triply charged cation [Bi(NH₂OH)₂(H₂O)₆]³⁺ in water, distorted dodecahedral, singlet, ligand bound by 2 O on N, protonated at amine N ×2; ligand, in any protonation state: hydroxylamine by ωB97M-V/SMD//B3LYP-D4 with no outer waters -> Bi IAO atomic charge 1.78 e, avg. IAO charge on a bound NH₂OH ligand 0.26 e, mean q_IAO per H₂O ligand 0.12 e, charge of the most positive hydrogen atom in the intrinsic atomic orbital basis 0.433 e